Calculated properties

Formula; Case; Functional; Remark; Electron injection barrier at the electrode from which the polarization points away [eV]; Electron barrier height for polarization directed toward the interface [eV]; Hole barrier Φ_h at the interface with negative bound polarization charge [eV]; p-type Schottky barrier with polarisation pointing towards the interface [eV]
zero-bias junction of w-Al₀.₆₇Sc₀.₃₃N(0001) with Zr-terminated ZrN(111) on both sides; 8 cation layers, ordered alloy whose minority cations form zigzag chains, rocksalt ZrN pseudomorphic to the film, single ferroelectric domain, abrupt junctions; PBEsol with a finer k-mesh on r2SCAN+rVV10 geometries; "the same calculation in HSE06 missed its lab check; a band edge may be pinned at the Fermi level"; 0.58; 0.20; 2.13; 2.51
shorted MFM stack of IrAl(110)/o-ZrO₂(001) (Pca21)/IrAl(110); 8 cation layers thick, CsCl-type IrAl strained to match the film, abrupt interfaces, single domain, polarization referenced to cubic fluorite; RPBE on r2SCAN+rVV10 geometries; "the same calculation in HSE06 missed its lab check; sensitive to the k-mesh"; 1.71; 1.83; 2.25; 2.13
zero-bias junction of w-Ga₀.₆₇Sc₀.₃₃N(0001) with N-terminated NbN(111) on both sides; 8 cation layers, ordered alloy whose minority cations form zigzag chains, rocksalt NbN pseudomorphic to the film, single ferroelectric domain, abrupt junctions; r2SCAN+rVV10; "the same calculation in HSE06 missed its lab check; the electrode is strained by up to 6.2%; an electrode reconstructed"; 1.98; 1.45; 1.48; 2.01
tetragonal PbTiO₃(001) film (space group P4mm) between two short-circuited SrO-terminated SrRuO₃(001) electrodes; 17 cation planes thick, ending in TiO2, cubic perovskite SrRuO3 strained to fit the film, abrupt single-domain model, with Sn in place of all the outermost cations at its top interface, polarized away from the top interface; PBEsol with a finer k-mesh on r2SCAN+rVV10 geometries; "the same calculation in HSE06 missed its lab check; sensitive to spin; carriers spilled into the film in r2SCAN+rVV10, so barriers and fields reflect a pinned band edge, not the interface"; 1.00; -0.16; 0.61; 1.77